DFT results

La<sub>3</sub>SbN<sub>2</sub> (Pmmn), (001) slab, top layer Sb, then 2 La by r²SCAN → tensile surface stress averaged over directions 0.9 N/m
SrMgPdSn<sub>2</sub> (P4/nmm), (100) slab, top layer SrMgPdSn<sub>2</sub>, then SrMgPdSn<sub>2</sub> by r²SCAN → tensile surface stress averaged over directions 0.6 N/m
Fe<sub>3</sub>Co (Immm), (011) slab, top layer half a plane of Fe, then Fe and Co by r²SCAN → tensile surface stress averaged over directions 2.1 N/m
MgZnSe<sub>2</sub> (R3m), (11-20) slab, top layer MgZnSe<sub>2</sub>, then MgZnSe<sub>2</sub> by r²SCAN+rVV10 → tensile surface stress averaged over directions 0.3 N/m